Calculated properties

At the r2SCAN level, O-deficient site (V_O) with added H close to the a-SiO2/a-InGaZnO4 interface (1.5 Å from interface 2 on the amorphous SiO2 side) (remark: one site in one model; one charge is only metastable; the passivant doesn't stay bonded at the defect; includes a wider rearrangement of the stack; an unsure charge correction; the same calculation in HSE06 missed its lab check) shows a transition level above valence band of amorphous InGaZnO4 (+3/+1) of 2.61 eV.

At the HISS level, near-interface Zn_Hf in an a-HfO2/a-InGaZnO4 stack (within a-HfO2, 2.6 Å beyond interface 2, first shell of 6 O) (remark: one site in one model; includes a wider rearrangement of the stack; involves a charge at which the stack's own anions bond to each other; not converged with the cell's size; the same calculation in HSE06 missed its lab check) shows a transition level above valence band of amorphous InGaZnO4 (+1/-2) of 2.23 eV.